Computed values

With revTPSS, we obtain for B2 AlRh (Pm$\bar{3}$m, cubic) a unit cell dimension a of 2.975 Å. Experimentally, AlRh (Pm-3m) has a = 2.98 Å (CsCl type). With HSEsol, we obtain for zirconium chloride (ZrCl$_3$) (P6$_3$/mcm, hexagonal) a unit cell dimension a of 6.730 Å and a c of 6.037 Å. As measured, it has a = 6.36 Å (β-TiCl3 type, X-ray diffraction).